Computed values

Crystal	Symmetry	System	Functional	Remark	Result
O vacancy near the interface of SiO2 deposited on the polar faces of GaN	-	6.1 Å into the amorphous SiO2 from interface 1, the Ga face, (0001), of GaN against SiO2, total charge 0, reaction: Si-Si + H2 → Si-H + H-Si	r2SCAN+rVV10	one path at one site in one model; may include a change elsewhere in the stack; not checked against measurements	energy of the initial state relative to the neutral site alone and H2 in the gas -0.06 eV; energy of the transition state relative to the neutral site alone and H2 in the gas 1.95 eV; energy of the final state relative to the neutral site alone and H2 in the gas -1.79 eV
diamond-cubic germanium	-	boron-vacancy complex, spin state with total moment 1 μB for defect charge -2 and 0 μB for defect charge -3	HISS	the pair isn't bound at some charges; such values missed their lab check	emission width at 0 K (hole capture at charge -3) 0.06 eV
perovskite SrTiO3 with 4 Pb for Sr in 8 formula units	-	one quasi-random cell, stress-free, space group P42mc	HSE06 on r2SCAN+rVV10 geometries	not checked against measurements	computed band gap 3.10 eV
InGaZnO4 (indium gallium zinc oxide)	P2/m	substitutional aluminum impurity at the gallium site paired with a gallium-site vacancy, ordered cations, spin moment of 1 μB in the -2 charge state and 0 μB in the -3 charge state, with the -3 state in a metastable geometry	HSE06 hybrid DFT	-	transition level above valence band (-2/-3) 1.73 eV; transition level below conduction band (-2/-3) 1.29 eV
α-quartz SiO2	P3221	S on O's site next to Sn on Si's site, charge -1, spin 1/2, about C1 symmetry, nucleus: O with 1 Si at 1.59 Å and 1 Sn at 2.01 Å, 2.01 Å from the atom with the most spin	DD-PBE0 on HSE06 geometries	-	isotropic ¹⁷O hyperfine coupling a -116 MHz; axial ¹⁷O hyperfine coupling b (A∥ = a + 2b) -24.7 MHz; quadrupole coupling eQVzz/h of ¹⁷O 3.84 MHz; net spin on the atom (in its Voronoi cell) 0.151 electrons
gaseous MoOBr	-	name: bromooxomolybdenum	G0W0@ωB97X-D3(BJ)//ωB97X-D3(BJ)	not checked against measurements	binding energy of occupied level 1 (counted from the highest, with levels of like energy grouped) 8.5 eV; binding energy of occupied level 2 (counted from the highest, with levels of like energy grouped) 9.9 eV; binding energy of occupied level 3 (counted from the highest, with levels of like energy grouped) 11.0 eV; binding energy of occupied level 4 (counted from the highest, with levels of like energy grouped) 11.1 eV; binding energy of occupied level 5 (counted from the highest, with levels of like energy grouped) 11.2 eV; binding energy of occupied level 6 (counted from the highest, with levels of like energy grouped) 11.5 eV
alpha-Al2O3	R-3c	F on O's site next to N on O's site, charge +1, spin 1/2, about C1 symmetry, nucleus: Al with 4 O at 1.78 to 1.94 Å and 1 N at 1.88 Å, 1.88 Å from the atom with the most spin	DD-PBE0 on HSE06 geometries	the isotropic part lacks core polarization	isotropic ²⁷Al hyperfine coupling a -29.4 MHz; axial ²⁷Al hyperfine coupling b (A∥ = a + 2b) 1.39 MHz
bare Al(111)	-	surface Al atom (bonded to 8 Al, and to O of the adsorbate; level with the adsorbate-free surface's top heavy atom; one of 2 alike) beside the adsorbed product of the step OMe* → H2C=O* + H* (earlier: OMe is adsorbed alone), coverage 0.91 per nm²	r2SCAN ΔSCF on r2SCAN+rVV10 geometries	its lab check passed, but had no case like this; the product may have lower forms	core-level Al 2p3/2 binding energy (from the Fermi level, calibrated to one measured line) 73.12 eV; core-level Al 2p3/2 binding-energy shift (relative to the substrate's own line) 0.47 eV; initial-state part of the Al 2p3/2 shift (relative to the substrate's own line) 0.39 eV; final-state (screening) part of the Al 2p3/2 shift (relative to the substrate's own line) 0.08 eV
InAlP2 (P-4m2) with Se on 6.25% of the P sites (1.4×10²¹ cm⁻³)	-	ordered alloy, periodic array of neutral dopants, at the undoped r2SCAN lattice, no spin-orbit coupling	TASK on r2SCAN geometries	not checked against measurements; the sampled k-points may miss some valleys	Fermi level above the conduction band edge 0.292 eV
gaseous ICl	-	name: iodine monochloride	binary-encounter-Bethe (BEB) theory on G0W0 levels//ωB97X-D3(BJ)	this method missed its lab check	peak total electron-impact ionization cross section 8.75 Å²
reaction Rh(MeCp)(chd)* + O* → Rh(cyclo[C(CH2)CHCHCHCH])(chd)* + OH* on Rh(111) precovered with 7.6 O per nm²	-	1.57 nm² cell, chd: 1,3-cyclohexadiene	optB88-vdW//rev-vdW-DF2	the same calculation in rev-vdW-DF2 missed its lab check on clean surfaces' barriers; includes a transfer of charge that depends on the cell, and is probably overstated; the layer has a lower arrangement that the search missed; the layer rearranges into a higher form than its reference, and a lower one may exist; the search may have missed a lower arrangement of the layer	activation barrier from the separately adsorbed reactants 1.15 eV
amorphous Ga-Zn-O with Ga:Zn = 5:1	-	Ga atom (neighbours O at 1.85, 1.86, 1.89, 1.94 and 2.25 Å; nearest metal Ga at 2.91 Å), melt-quench model no. 5, without defects	LAK ΔSCF on r2SCAN geometries	not checked against measurements; a learned potential made the glass	core-level Ga 2p binding-energy shift (relative to its element's mean in the defect-free film) 0.12 eV
gaseous SbCl3(NMe3)⁻	-	doublet, anion of: trichloro(trimethylamine)antimony	ωB97X-D3(BJ)	-	zero-point energy 3.392 eV
tin-doped HfO2 in the polar Pca2_1 phase, Sn on 6.25% of cation sites	-	-2% biaxially strained (111) film, disorder represented by a single Hf30Sn2O64 SQS, concerted polarization flip along the tetragonal pathway	HSE06 on r2SCAN+rVV10 geometries	not checked against measurements	switching barrier 46.5 meV per formula unit
Os	P63/mmc	interstitial C, most stable site, C next to 6 Os, C taken from CH4 with release of H2	r2SCAN+rVV10 on rescaled r2SCAN geometries	the same calculation in r2SCAN missed its lab check on heats of solution	solution energy (without zero-point energy) 4.44 eV; solution energy (with zero-point energy from r2SCAN) 3.89 eV
dissociation of adsorbed CH3NC(CH3)NCH into adsorbed CH3NC(CH3)NC and H on Co(0001)	-	-	optB88-vdW//rev-vdW-DF2	the same calculation in rev-vdW-DF2 missed its lab check	activation barrier from the adsorbed reactant 1.11 eV
SiH2I2 on the fluorinated rutile TiO2(110) surface carrying 5.2 terminal and 5.2 bridging F atoms per nm²	-	intact molecule, surface coverage 0.87 nm^-2	rev-vdW-DF2//r2SCAN+rVV10	not checked against measurements; the gap nearly closes, so it's sensitive to the cell and method; depends on the slab's thickness; the surface is metastable, as it has a lower form; at best metastable, as a reacted form is lower in r2SCAN+rVV10	adsorption energy (negative if bound) -0.36 eV
hydroxylated monoclinic HfO2(-111) with terminal and bridging OH densities of 2.3 and 2.3 nm⁻² respectively	-	band of the Si-Cl stretch of Cl bonded to Si (mixed with the skeletal bend at Si bonded to three Cl and two O; one mode per cell) at the reacting site after the step O-H* + SiCl4 → O-SiCl3* + HCl, 1.3 nm² surface cell	DFT (PBEsol)	the product may have lower forms	mean length of the stretching bonds 2.118 Å
amorphous In-Ga-O with In:Ga = 1:5	-	O atom (bonded to 2 Ga; 3.97 Å from the defect) at an O vacancy with two H 4.2 and 7.2 Å away (charge +2; as one H on metal and a hydroxyl; the missing O was bonded to 3 Ga; the metals nearest to the vacant site are Ga at 1.9 Å, Ga at 2.2 Å, Ga at 2.3 Å, Ga at 3.0 Å and Ga at 3.0 Å)	HSE06 on r2SCAN geometries	such values missed their lab check; a learned potential made the glass	quadrupole coupling C_Q of ¹⁷O 5.40 MHz
Si(100)-(2×1):Br (one Br on each dimer atom) with 5.1 Br per nm² replaced by F	-	removal of one surface atom as SiF(g), 1.18 nm² supercell	RPBE//r2SCAN+rVV10	not checked against measurements; an upper bound	removal energy (at the easiest site found, with any ligands taken from the surface) 5.11 eV
aqueous-phase oxidation of Si(OH)F2-GeH3 (a cluster representing SiGe) at the Si-Ge bond by the HO2⁻ ion	-	3 additional explicit water molecules, 1 M etchant, stepwise oxidation	ωB97M-V/C-PCM//B3LYP-D4	this method missed its lab check; no saddle was found, so a constrained structure stands in for it	Gibbs energy of the first transition state relative to the separated reactants (Si-O forms, 25 °C) 13.0 kJ/mol
t-ZrO2 (110) slab in vacuum (P42/nmc, 2 cation layers)	-	bare slab, lateral cell dimensions optimized, areas based on the original cut, indices in the 3.6 × 3.6 × 5.2 Å basis	r2SCAN+rVV10	not checked against measurements; the film left that phase as it relaxed, and what it became depends on the search	spacing between cation layers 1 and 2 (counted from the surface, mean of both faces) 2.413 Å
hexagonal gallium(III) nitride	-	substitutional cadmium impurity at the gallium site paired with a substitutional cadmium impurity at the gallium site, charge +1, spin 3/2, about C1 symmetry, nucleus: Cd with 4 N at 2.12 to 2.23 Å, part of the defect, 2.17 Å from the atom with the most spin	r2SCAN on HSE06 geometries	the isotropic part lacks core polarization	isotropic ¹¹¹Cd hyperfine coupling a 153 MHz; axial ¹¹¹Cd hyperfine coupling b (A∥ = a + 2b) 5.42 MHz
AlN(10-10), with one NH2 on each top Al and one H on each top N	-	C atom (bonded to 3 H and Ga; C-Ga 1.98 Å) of intact adsorbed GaMe3, coverage 1.08 per nm²	HSE06 ΔSCF on r2SCAN+rVV10 geometries	its lab check passed, but had no case like this	core-level C 1s binding energy (from the vacuum level of the adsorbate-free surface, calibrated to one measured line) 287.40 eV